Computed values

Q: What does optB88-vdW give for AsMoP (Cm, No. 8) (remark: doubtful: it includes the strain energy of another functional's geometry)?
A: The energy of mixing from MoP2 and MoAs2 in the C2/m structure is 24.69 meV/atom.